| Compound | Case | Functional | Remark | Core-level Ga 2p3/2 binding energy (from the vacuum level of the adsorbate-free surface, calibrated to one measured line) [eV] |
|---|---|---|---|---|
| pristine monoclinic HfO2(001) | Ga atom (bonded to 3 C, and to O of the surface) of intact adsorbed GaMe3, surface coverage 0.95 nm⁻² | r2SCAN ΔSCF on r2SCAN+rVV10 geometries | its lab check passed, but had no case like this; the surface is metastable, as it has a lower form; its calibration, in a metal, may not carry over | 1122.12 |